At the r²SCAN+rVV10 with HSE06 band edges level, a titanium-on-gallium substitution (TiGa) in AlGaSb₂ [P-4m2] (ordered alloy) (remark: this method missed its lab check) shows a most positive stable charge state of 1 e and a q_min (lowest stable charge state) of -1 e. According to LAK on r²SCAN geometries, a Zn atom (bonded to 4 O; 2.76 Å from the defect) at interstitial H (charge +1; as a hydroxyl; nearest metals Ga at 2.5 Å, Ga at 2.5 Å, Zn at 2.6 Å, In at 2.7 Å and In at 2.7 Å) in a-InGaZnO (In:Ga:Zn = 2:1:2) (remark: such values missed their lab check; a learned potential made the glass; includes a lasting rearrangement of the glass) has a ⁶⁷Zn quadrupole coupling constant (C_Q) of 14.0 MHz.